First-principles data

Crystal, Symmetry, Case, Method, Activation energy for migration in all three dimensions [eV]
IrO6Sr3, R-3, "migration of the O vacancy, ion charge: -2, path: the easiest that leads in all three directions", r2SCAN on a learned potential's paths, 1.97
GeIr5Sc2, Pbam, "migration of the Ir vacancy, path: the easiest that leads in all three directions", r2SCAN on a learned potential's paths, 2.47
ZrTa3C4, I4/mmm, "C migration by the vacancy mechanism, path: the easiest that leads in all three directions", r2SCAN on a learned potential's paths, 3.31
ordered inverse spinel dimagnesium titanate, -, "migration of the Mg vacancy, ion charge: 2, path: the easiest that leads in all three directions", r2SCAN on a learned potential's paths, 0.98
CrTaZr, Imma, "Cr_i migration, path: the easiest that leads in all three directions", r2SCAN on a learned potential's paths, 1.46
Co2HoSi2, I4/mmm, "Co_i migration, path: the easiest that leads in all three directions", r2SCAN on a learned potential's paths, 2.72
sodium tetrachlorogallate, P212121, "Na_i migration, ion charge: 1, path: the easiest that leads in all three directions", r2SCAN+rVV10 on a learned potential's paths, 0.55
monoclinic zinc metasilicate pyroxene, -, "migration of the Zn vacancy, ion charge: 2, path: the easiest that leads in all three directions", r2SCAN on a learned potential's paths, 2.33
AsAuBa, P63/mmc, "migration of the Ba vacancy, path: the easiest that leads in all three directions", r2SCAN+rVV10 on a learned potential's paths, 3.35
BaLa2O4, Pnma, "O migration by the interstitial mechanism, charge: -2, path: the easiest that leads in all three directions", r2SCAN on a learned potential's paths, 1.19
discandium trisulfide, Fddd, "migration of the S vacancy, ion charge: -2, path: the easiest that leads in all three directions", r2SCAN on a learned potential's paths, 1.99
As6Sn2Sr5, Pbam, "Sr_i migration, ion charge: 2, path: the easiest that leads in all three directions", r2SCAN+rVV10 on a learned potential's paths, 2.35
CdGaSSb, R3m, "S_i migration, path: the easiest that leads in all three directions", r2SCAN+rVV10 on a learned potential's paths, 0.88
VP4, C2/c, "P migration by the vacancy mechanism, path: the easiest that leads in all three directions", r2SCAN on a learned potential's paths, 2.51
magnesium tetraphosphide, P21/c, "Mg_i migration, ion charge: 2, path: the easiest that leads in all three directions", r2SCAN on a learned potential's paths, 1.20
wolframite-type gallium orthotantalate, P2/c, "migration of the O vacancy, ion charge: -2, path: the easiest that leads in all three directions", r2SCAN on a learned potential's paths, 1.83
B-divanadium pentoxide, C2/c, "migration of the O vacancy, ion charge: -2, path: the easiest that leads in all three directions", r2SCAN on a learned potential's paths, 1.05
scandium orthoaluminate perovskite, -, "migration of the Sc vacancy, ion charge: 3, path: the easiest that leads in all three directions", r2SCAN on a learned potential's paths, 3.61
CuLa3Se7Si, P63, "Cu_i migration, ion charge: 1, path: the easiest that leads in all three directions", r2SCAN+rVV10 on a learned potential's paths, 0.37
Zn2GeO4, R-3, "Zn migration by the vacancy mechanism, charge: 2, path: the easiest that leads in all three directions", r2SCAN on a learned potential's paths, 1.13
B2Mg2NiRh5, P4/mbm, "migration of the B vacancy, path: the easiest that leads in all three directions", r2SCAN on a learned potential's paths, 2.75
Ag2GeS3, Cmc21, "Ag migration by the vacancy mechanism, charge: 1, path: the easiest that leads in all three directions", r2SCAN on a learned potential's paths, 0.39
vysotskite (palladium monosulfide), P42/m, "Pd_i migration, ion charge: 2, path: the easiest that leads in all three directions", r2SCAN on a learned potential's paths, 0.79
Sc3Ni8Rh, R3m, "Ni migration by the vacancy mechanism, path: the easiest that leads in all three directions", r2SCAN on a learned potential's paths, 1.43